Calculated properties

Calculations on Nb adatom on freestanding 1H-MoS2 (monolayer) with one Mo atom substituted by Re with rev-vdW-DF2 on r2SCAN+rVV10 geometries (remark: the same calculation in r2SCAN+rVV10 missed its lab check) yield an E_TS − E_free atom for penetration through the sheet of -2.34 eV and a transition-state energy for passing through the sheet, relative to an adatom on the pristine sheet of 0.62 eV. With r2SCAN+rVV10, we obtain for an isolated Cl atom on unsupported monolayer WS2 (1H phase) with one upper-surface S vacancy (remark: r2SCAN+rVV10 missed the one such barrier measured; bonds of the sheet break open) a TS energy for crossing the sheet (free-atom reference) of 5.04 eV, an energy of the penetration transition state referenced to ½ Cl2 of 6.33 eV and an energy relative to an adatom on the pristine sheet, at the transition state for passing through of 5.84 eV.